crystal & system & functional & remark & result \\
\hline
hydroxylated (-111) surface of monoclinic HfO$_2$, with 2.3 terminal OH, 2.3 bridging OH and 2.3 H$_2$O per nm² & etch step *Hf + *OH + HBr(g) → *Hf-Br + H2O(g) (HBr turning OH into H2O), periodic surface cell, 1.31 nm² in area & r2SCAN+rVV10 & not checked against measurements; no saddle was found & activation barrier relative to the initial state 0.00 eV; effective barrier including desorption, defined as the largest rise from any state to a later state 1.17 eV \\
OH-terminated amorphous SiO$_2$ (4.1 OH nm⁻²) & reaction MeSH → SMe* + H* (by S-H scission, opening one of the surface's Si-O bonds; MeSH = methanethiol), 1.45 nm² of surface per supercell & optB88-vdW//r2SCAN+rVV10 & r2SCAN+rVV10 missed its lab check on barriers; a lower path may exist; one patch of a glass that a learned potential made; the slab has a lower form & E$_a$ from the adsorbed state 1.78 eV; E$_{TS}$ relative to the separated reactants 0.99 eV \\
hydrogen-covered silicon (001) 2×1 surface & reaction H* + H* → H2(g) (recombinative desorption) at neighbouring atoms of two dimers in one row (Si-H and C-H), slab model with a 2.36 nm² lateral cell & HSE06-D3(BJ)//r2SCAN+rVV10 & r2SCAN+rVV10 missed its lab check on barriers & ΔE‡ 3.22 eV; reverse barrier height with respect to the products in their adsorbed state 0.40 eV \\
β-Si$_3$N$_4$(0001) surface with 6.0 NH$_2$/nm² and 6.0 NH/nm² & reaction N-Hf(NMe2)3* + NH3 → N-Hf(NH2)(NMe2)2* + HNMe2 (co-reactant's ligand exchange; following N-H* + Hf(NMe2)4 → N-Hf(NMe2)3* + HNMe2; the grafted Hf is bonded to one NH and one NH2 of the surface), slab model with a 1.50 nm² lateral cell & ωB97M-V//r2SCAN+rVV10 & r2SCAN+rVV10 missed its lab check on barriers & activation barrier from the adsorbed state 1.03 eV; E$_{TS}$ relative to separated reactants 0.35 eV; reverse barrier height with respect to the products in their adsorbed state 0.51 eV \\
chlorine-covered Si(001) with a (2×1) reconstruction & reaction AsH3(g) + Cl* → AsH2* + HCl(g) (exchange with a surface group; the two bonds swap partners) at a surface Si atom, simulation box cross-sectional area: 2.36 nm2 & HSE06-D3(BJ)//r2SCAN+rVV10 with a CCSD(T) cluster correction & not checked against measurements & E$_a$ (from the adsorbed state) 1.30 eV; TS energy relative to isolated reactants 1.13 eV; back-reaction barrier from the surface-bound products 0.70 eV \\
hydroxylated hexagonal La$_2$O$_3$(0001) surface with 10.0 OH/nm² & reaction O-Hf(NEtMe)3* + H2O → O-Hf(NEtMe)2(OH)* + HNEtMe (co-reactant's ligand exchange; following O-H* + Hf(NEtMe)4 → O-Hf(NEtMe)3* + HNEtMe; the grafted Hf is bonded to one O and one OH of the surface), slab model with a 1.20 nm² lateral cell & HSE06-D3(BJ)//r2SCAN+rVV10 & r2SCAN+rVV10 missed its lab check on barriers; the barrier may be largely the molecule's release from another site & activation barrier from the adsorbed state 0.44 eV; E$_{TS}$ relative to separated reactants -0.40 eV; reverse barrier height with respect to the products in their adsorbed state 0.64 eV; energetic span of the reaction path, desorption included (largest rise from any state to a later one) 0.61 eV \\
hydroxyl-terminated α-Al$_2$O$_3$(0001), 15.3 bridging OH per nm² & reaction O-H* + (O)2AlCl* → (O)3Al* + HCl (later ligand exchange; following O-H* + AlCl3 → O-AlCl2* + HCl and then O-H* + O-AlCl2* → (O)2AlCl* + HCl; the grafted Al is bonded to two O and one OH of the surface), slab model with a 1.37 nm² lateral cell & rev-vdW-DF2//r2SCAN+rVV10 & r2SCAN+rVV10 missed its lab check on barriers; the products lie above the transition state; the saddle covers only part of the step & ΔE‡ 1.41 eV; energetic span of the reaction path, desorption included (largest rise from any state to a later one) 2.00 eV \\
hydroxylated monoclinic ZrO$_2$(-111) with 4.5 bridging OH nm⁻² & reaction O-H* + Ru(EtCp)(NC4H4) → O-Ru(EtCp)* + pyrrole (Ru(EtCp)(NC4H4) = (ethylcyclopentadienyl)(pyrrolyl)ruthenium), 1.33 nm² of surface per supercell & r2SCAN+rVV10 & this method missed its lab check on barriers; a higher saddle may lie on the way; a lower path may exist & E$_a$ from the adsorbed state 1.62 eV; E$_{TS}$ relative to the separated reactants -0.05 eV \\
CuCl$_2$ (001) & ligand transfer Cl* + Zn(C2H5)2 → C2H5* + ZnCl(C2H5), which hands C2H5 to a top Cu atom (originally bonded to 4 Cl), periodic surface cell, 1.67 nm² in area & RPBE//r2SCAN+rVV10 & r2SCAN+rVV10 missed its lab check on barriers; a barrierless path may exist; a higher saddle may lie on the way; a lower magnetic state may exist; a spin crossing wasn't calculated; its electronic state is in doubt & intrinsic activation energy (relative to the adsorbed reactant) 0.83 eV; transition state energy with respect to the separated reactants 0.91 eV; energy barrier of the back reaction from the adsorbed products 0.99 eV \\
OH-terminated amorphous Ta$_2$O$_5$ (4.7 OH nm⁻²) & reaction C4H9S* + H2 → BuSH + H* at a full inhibitor layer of butanethiol (bound by BuSH + OH* → C4H9S* + H2O; 3.1 per nm²), 1.27 nm² of surface per supercell & r2SCAN+rVV10 & this method missed its lab check on layers' densities and losses; one patch of a glass that a learned potential made; the slab has a lower form & E$_a$ from the adsorbed state 1.19 eV; E$_{TS}$ relative to the separated reactants 1.13 eV; adsorbed-product state energy with respect to the isolated reactants 0.73 eV; ΔE$_r$ for non-interacting reactants going to non-interacting products 1.56 eV; energy required to desorb the gaseous product 0.83 eV \\
H-terminated Si(001)-(2×1) apart from the reaction site, with one Ga atom in the nearest equivalent top-layer site not bonded to the reaction site & reaction SiHCl3(g) → SiHCl2* + Cl* (dissociative adsorption) at the two atoms of one dimer (bare Si and bare Si), bare Ga (no H), cell area 2.36 nm² & HSE06-D3(BJ)//r2SCAN+rVV10 & r2SCAN+rVV10 missed its lab check on barriers & activation barrier from the adsorbed state 0.22 eV; E$_{TS}$ relative to separated reactants -0.43 eV; energy barrier of the reverse step 2.23 eV; effective energy barrier (largest climb from any state to any later state on the path) 0.22 eV \\
clean Si0.25Ge0.75(001)-2×1 & reaction GeH4(g) → GeH3* + H* (dissociative adsorption) at the two atoms of one dimer (bare Si and bare Si), 2.51 nm² cell & RPBE//r2SCAN+rVV10 & r2SCAN+rVV10 missed its lab check on barriers; one random arrangement of the alloy & activation barrier from the adsorbed state 0.37 eV; E$_{TS}$ relative to separated reactants 0.40 eV; energy barrier of the reverse step 2.11 eV \\
bare Pt(111) surface & reaction RuCp2 → Ru(C5H5)* + C5H5* (RuCp2 = bis(cyclopentadienyl)ruthenium), 1.07 nm² of surface per supercell & r2SCAN+rVV10 & this method missed its lab check on barriers; a higher saddle may lie on the way; crowded by its periodic images; its electronic state is in doubt; the adsorbed molecule has a nearly broken bond & E$_a$ from the adsorbed state 0.26 eV \\
Cu2O(100) with 5.6 bridging OH per nm² (a model of copper's native oxide) & reaction MoOF4 → MoOF3* + F*, 1.43 nm² cell & optB88-vdW//r2SCAN+rVV10 & r2SCAN+rVV10 missed its lab check on barriers; a lower path may exist; an electron probably moves on adsorption & E$_a$ from the adsorbed state 1.12 eV \\
H-terminated Ge(111) (one H per surface Ge atom) & etch step (*Ge)3GeH + HF(g) + H2O(g) → (*Ge)3GeF + H2(g) + H2O(g) (HF replacing H, with H2O as the proton's relay), simulation box with 1.25 nm² in-plane area & RPBE//r2SCAN+rVV10 & r2SCAN+rVV10 missed its lab check on barriers & energy barrier from the adsorbed reactants to the transition state 1.46 eV; TS energy relative to isolated reactants 1.29 eV; energy barrier for the back reaction from the adsorbed product complex 1.69 eV \\
pristine GaN(10-10) surface with −3.0% strain applied in the surface plane & reaction NH3(g) → NH2* + H* (dissociative adsorption; NH2 goes to the Ga atom and H to the N atom) at two bonded surface atoms (bare Ga and bare N), slab model with a 1.24 nm² lateral cell & r2SCAN+rVV10 & this method missed its lab check on barriers & activation barrier from the adsorbed state 0.93 eV; E$_{TS}$ relative to separated reactants -0.83 eV; energy barrier of the reverse step 1.70 eV \\
chlorine-covered silicon (001) 2×1 surface & reaction SiCl2(g) + Cl* → SiCl3* (insertion in a surface bond) at a surface Ge atom next to Si, slab model with a 2.36 nm² lateral cell & HSE06-D3(BJ)//r2SCAN+rVV10 & not checked against measurements & activation barrier from the adsorbed state 0.22 eV; E$_{TS}$ relative to separated reactants -0.19 eV; energy barrier of the reverse step 1.91 eV; effective energy barrier (largest climb from any state to any later state on the path) 0.22 eV \\
otherwise clean GaAs(001)-c(4×4)β & reaction C2H5* → H* + C2H4(g) (β-hydride elimination; the group's β H atom goes to a surface As atom that is bonded to its site) at the two atoms of one dimer (As-C2H5 and bare As), dimer in the middle position of its block, in-plane cell area 1.28 nm² & RPBE//r2SCAN+rVV10 & not checked against measurements; a higher saddle may lie on the way; a lower path may exist; the saddle covers only part of the step & ΔE‡ 1.66 eV \\
bare Cu(111) surface & reaction tBuCOOH → C5H9O2* + H* (by C-H scission; tBuCOOH = pivalic acid), 0.88 nm² of surface per supercell & optB88-vdW//r2SCAN+rVV10 & r2SCAN+rVV10 missed its lab check on barriers & E$_a$ from the adsorbed state 1.76 eV; E$_{TS}$ relative to the separated reactants 1.06 eV \\
Ru(0001) with its terrace covered by 4.0 F per nm² & etch step *RuO3 + *F → RuO3F(g) (the Ru is an adatom, and takes F from the terrace), periodic surface cell, 1.01 nm² in area & RPBE//r2SCAN+rVV10 & not checked against measurements; a higher saddle may lie on the way; a lower path may exist; other bonds change too; the path was followed in a higher electronic state & kinetic barrier 0.60 eV; energy barrier of the back reaction from the adsorbed products 0.23 eV \\
TiN(100) (clean surface) & reaction Ru(EtCp)2 → C14H17Ru* + H* (by C-H scission, on the surface's metal atoms; Ru(EtCp)2 = bis(ethylcyclopentadienyl)ruthenium) at a full inhibitor layer of hexanethiol (bound by HexSH → C6H13S* + ½ H2; 5.6 per nm²), 1.78 nm² of surface per supercell & optB88-vdW//r2SCAN+rVV10 & not checked against measurements; from a constrained structure, not a true saddle; its electronic state is in doubt & E$_a$ from the adsorbed state 7.13 eV \\
a-Si$_2$N$_2$O (1.7 NH$_2$ nm⁻², 3.4 OH nm⁻², 3.4 NH nm⁻²) & etch step (*NH)2(*O)Si(OH) + HF(g) + H2O(g) → (*NH)(*O)SiF(OH) + *NH2 + H2O(g) (HF breaking the Si-N back bond, with H2O as the proton's relay), Si center, neighbors before reaction O (1.62 Å), O (1.66 Å), N (1.70 Å) and N (1.73 Å), scission of the 1.73 Å bond, 1.18 nm² cell & r2SCAN+rVV10 & this method missed its lab check on barriers; its edge-sharing tetrahedra may be unusually reactive; one patch of a glass that a learned potential made; one site of one small amorphous model; the surface is metastable, as it has a lower form & energy barrier from the adsorbed reactants to the transition state 1.04 eV; TS energy relative to isolated reactants -0.41 eV; energy barrier for the back reaction from the adsorbed product complex 1.52 eV \\
MgCl$_2$ (10-14) & ligand transfer Cl* + Sn(acac)2 → acac* + SnCl(acac), which hands acac to a top Mg atom (originally bonded to 5 Cl), periodic surface cell, 1.56 nm² in area & rev-vdW-DF2//r2SCAN+rVV10 & r2SCAN+rVV10 missed its lab check on barriers; a lower path may exist & intrinsic activation energy (relative to the adsorbed reactant) 0.63 eV; transition state energy with respect to the separated reactants -0.95 eV; reverse reaction barrier with an intermediate as the initial state 0.28 eV; effective barrier including desorption, defined as the largest rise from any state to a later state 0.99 eV \\
clean GaN(11-20) & reaction Sc (adatom) + Ga (top layer) → Sc (top layer) + Ga (adatom) (an adatom's exchange into the top layer), 1.14 nm² cell & rev-vdW-DF2//r2SCAN+rVV10 & not checked against measurements & activation barrier from an intermediate 0.07 eV; energy barrier of the reverse step 1.86 eV \\